Computed values

formula & space group & case & method & remark & result \\
\hline
densified a-SiO2 & - & reaction Si-O + H2O → Si-OH + H-O of one molecule with one Si-O bond, scission of a representative 1.62 Å bond, with 4 O around the attacked silicon and 2 Si subtending 137° at the leaving oxygen & PBE0-D3(BJ) on r2SCAN+rVV10 geometries & not checked against measurements; the glass is a bond-switching model; other bonds change too & ΔE(free molecule + empty glass → pre-reaction complex) -0.35 eV \\
bare a-InGaZnO4 surface & - & Cl atom (in CH3AlCl; bonded to Al) of reacted AlMe2Cl (split into CH3AlCl (on O) and CH3 (on O)), θ = 0.86 nm⁻² & r2SCAN ΔSCF on r2SCAN+rVV10 geometries & not checked against measurements; one small patch, and a learned potential made the glass; other products may be lower & core-level Cl 2p3/2 binding-energy shift (relative to Cl bonded to Al in gaseous AlMe2Cl) -0.69 eV; initial-state part of the Cl 2p3/2 shift (relative to Cl bonded to Al in gaseous AlMe2Cl) 0.79 eV; final-state (screening) part of the Cl 2p3/2 shift (relative to Cl bonded to Al in gaseous AlMe2Cl) -1.48 eV \\
HfO2 & Pca21, #29 & substitutional yttrium impurity at the hafnium site, total magnetic moment 1 μB for q = 0 and 0 μB for q = -1 & DD-r2SCAN & the same atoms are lower as another defect; from an extrapolated curve; such values missed their lab check & Franck–Condon energy EFC in final charge state 0, from the ground-state geometry of initial charge state -1 1.11 eV; dimensionless Huang–Rhys coupling constant S for the defect relaxing in charge state 0 from its charge -1 geometry 36 \\
bare Ru(0001) & - & reaction Ru(PhEt)(Et-chd) → Ru(PhEt)* + Et-chd* (Ru(PhEt)(Et-chd) = (1-ethyl-1,4-cyclohexadiene)(ethylbenzene)ruthenium) at a full inhibitor layer of bis(dimethylamino)dimethylsilane (bound by SiMe2(NMe2)2 → SiC6H17N2* + ½ H2; 1.9 per nm²), 1.57 nm² cell & rev-vdW-DF2//r2SCAN+rVV10 & not checked against measurements; a higher saddle may lie on the way; from a constrained structure, not a true saddle; the inhibitors move aside, over an unknown barrier & transition-state energy relative to the separated reactants 2.81 eV; activation barrier relative to the adsorbed state 3.50 eV; ETS(inhibited) − ETS(uninhibited), each at its best site 4.48 eV \\
clean molybdenum (110) surface & - & reaction Mo(NMe2)4 → Mo(NMe2)3* + NMe2* (Mo(NMe2)4 = tetrakis(dimethylamido)molybdenum) at a full inhibitor layer of acetylacetone (enol) (bound by Hacac → C5H7O2* + ½ H2; 3.3 per nm²), 10 Pa gas pressure, 1.54 nm² cell & transition-state theory on optB88-vdW//r2SCAN+rVV10 & not checked against measurements; from a constrained structure, not a true saddle; the final products' energy is unknown; the inhibitors move aside, over an unknown barrier; with estimated vibrations & log10 of the net turnover frequency in s⁻¹ at 150 °C, neglecting competing reactions -55.8; log10 of the net turnover frequency in s⁻¹ at 250 °C, neglecting competing reactions -46.2; log10 of the net turnover frequency in s⁻¹ at 350 °C, neglecting competing reactions -39.6 \\